BaCuPS4 (I-4), ε_biax = +1.5% in the (001) plane by hybrid DFT (HSE06) -> lattice constant a 6.906 angstrom, length of lattice vector c 7.862 angstrom, ρ_calc 3.189 g/cm3, mean NN distance 2.245 angstrom, distance from sulfur to the closest atom in its first coordination shell 2.051 angstrom, longest S–neighbour distance in the first coordination sphere 2.327 angstrom